Calculations on a surface Ti atom (bonded to 3 O, and to O and C of the adsorbate; 0.7 Å above the adsorbate-free surface's top heavy atom) beside intact adsorbed benzaldehyde on TiN(111), with a full layer of O in the places of the next N, and H on one O in three (coverage 1.08 per nm²) with r²SCAN+rVV10 (remark: an idealized termination; a bond of the surface opens) yield a minimum bond distance r_min(Ti–O) of 1.85 angstrom, a largest bond length d(Ti–O) of 2.08 angstrom, a Ti–O(ads) bond length of 1.87 angstrom and a Ti–C(ads) bond length of 2.06 angstrom. Calculations on a surface Ti atom (bonded to 5 O, and to Cl of the adsorbate; 0.5 Å below the adsorbate-free surface's top heavy atom; one of 3 alike) beside the adsorbed product of the step HfCl3* → HfCl2* + Cl* (earlier: HfCl4 dissociates at its bond to Cl) on clean (101)-oriented anatase-type TiO2 surface (θ = 0.86 nm⁻²) with r²SCAN+rVV10 (remark: the product may have lower forms) yield a minimum bond distance r_min(Ti–O) of 1.82 angstrom, a largest bond length d(Ti–O) of 2.15 angstrom and a Ti–Cl(ads) bond length of 2.22 angstrom.